Computed values

compound, system, method, result
Cu(dmap)2 adsorbed on Al-terminated θ-CuAl2(001), dmap: 1-dimethylamino-2-propoxide, rev-vdW-DF2, "r_max(C–N), adsorbate-internal bonds 1.50 Å; intra-adsorbate Cu–N bond length 2.09 Å"
Ta((CH3)3CN)(HN(CH3)2)(N(CH3)2)2(NH2) adsorbed on N-terminated ε-TaN(10-11), -, rev-vdW-DF2, "r_max(C–N), adsorbate-internal bonds 1.49 Å"
Mo((CH3)3CN)2(CH3NCH2)(N(CH3)2) adsorbed on Si-terminated Mo3Si(110), -, rev-vdW-DF2, "r_max(C–N), adsorbate-internal bonds 1.50 Å; r(C–C) within the adsorbate 1.54 Å"
Al(Me-amd)(C2H5) adsorbed on Al/Sc-terminated Al3Sc(111), "Me-amd: N,N'-dimethylacetamidinate", rev-vdW-DF2, "r_max(C–N), adsorbate-internal bonds 1.47 Å"
Ni(CH3CH(CH2)NCHCHNCH(CH3)CH3)(iPr-dad) adsorbed on Ni-terminated δ-Ni2Si(100) (axes b < a < c), "iPr-dad: 1,4-diisopropyl-1,4-diazabutadiene", rev-vdW-DF2, "r_max(C–N), adsorbate-internal bonds 1.50 Å; r_max(Ni–N), adsorbate-internal bonds 1.94 Å"
Ir(Me-amd)(CO)2 adsorbed on Si-terminated IrSi(011) (axes b < a < c), "Me-amd: N,N'-dimethylacetamidinate", rev-vdW-DF2, "r_max(C–N), adsorbate-internal bonds 1.47 Å; r(C–C) within the adsorbate 1.50 Å; intra-adsorbate Ir–N bond length 2.17 Å; r_max(Ir–C), adsorbate-internal bonds 1.98 Å; r_max(C–O), adsorbate-internal bonds 1.27 Å"